r²SCAN predicts that Si solute at the Σ9 (111)/(-1-15)[1-10] asymmetric tilt GB in fcc Cu (Cu-site substitution at the loosest site, GB area per solute 1.00 nm²) (remark: this method missed its lab check) has a segregation energy relative to a substitutional site in bulk Cu (negative = favorable segregation) of 0.04 eV.